With r2SCAN meta-GGA, we obtain for Ag incorporated on the Pb sublattice (Ag(Pb)) in rocksalt PbTe (1 in every 16 substituted) (remark: doubtful) a substitution energy of 1.53 eV.

Calculations on Al2Cu3(100) surface (C2/m) (t_film = 10.6 Å) with GGA-PBEsol yield a WF of 4.50 eV.

Calculations on the (100) surface of YTeF (P4/nmm) (12.2 Å film) with GGA-PBE yield an ionization energy of 4.59 eV.

With GGA-PBE, we obtain for Bi2Na2S3Te (Cm) an incompressibility of 32 GPa.

With PBEsol+D3, we obtain for a neutral vacancy on the Se sublattice (V(Se)) (next to 1 Cd and 3 Hg) in Cd2HgSe4Zn (P3m1) (pure-element reservoirs, 32-atom supercell) (remark: doubtful: it includes the strain energy of another functional's geometry) a ΔEf of 2.36 eV.

With DFT-LDA, we obtain for CuPt-ordered In0.5Al0.5P(11-20) surface (t_film = 6.0 Å) an ionization energy of 5.65 eV.

Experimentally, S (amorphous) has a static permittivity of 4 (298 K). Calculations on S (P3121) with PBE+D3(BJ) yield a static dielectric constant of 6.1.

Calculations on a 2D sheet of GeSeSnTe (Pm) (1 layer thick) with GGA-PBE (remark: doubtful) yield an ionization energy of 4.68 eV.